First-principles data

Task: estimate the MACE-MPA-0 (machine-learned potential) result for ScAl2SiNO [R-3m, rhombohedral] (remark: doubtful: it relaxed to a cell whose proportions differ from the given one's by over 8%).
Answer: K0 106 GPa

Task: estimate the PET-OMat-S (machine-learned potential) result for ZrZnInAl [Pmmm, orthorhombic].
Answer: K0 94 GPa

Task: estimate the MACE-MPA-0 (machine-learned potential) result for K2AgAuSe2 [P-6m2, hexagonal].
Answer: K0 29 GPa

Task: estimate the PBEsol result for FeCo2Pb [Fm-3m, cubic].
Answer: K0 162 GPa

Q: What does optB88-vdW give for NiPbCl6 [R-3, rhombohedral]?
A: The K0 is 34 GPa.

Task: estimate the PET-OMAD-S (machine-learned potential) result for Be3CdCu3S7 [R3m, rhombohedral].
Answer: K0 84 GPa

Q: What does PBEsol give for MgSnTe2 [P4/nmm]?
A: The K0 is 48 GPa.

Q: What does PET-OMat-S (machine-learned potential) give for CoV3Ge2 [P3m1]?
A: The K0 is 165 GPa.